Calculated properties

Q: What does r2SCAN+rVV10 give for a surface Ni atom (bonded to 5 Si, and to W of the adsorbate; 0.1 Å below the adsorbate-free surface's top heavy atom) beside reacted WCl6 (split into Cl4W (on Ni and Si) and 2 × Cl (on Si)) on bare NiSi(010), in the setting Pnma, whose b is the shortest axis (coverage 0.89 per nm²) (remark: the thin slab distorts; the surface is metastable, as it has a lower form; other products may be lower)?
A: The minimum bond distance r_min(Ni–Si) is 2.26 Å, the largest bond length d(Ni–Si) is 2.60 Å and the nickel–tungsten bond distance to the adsorbate is 2.63 Å.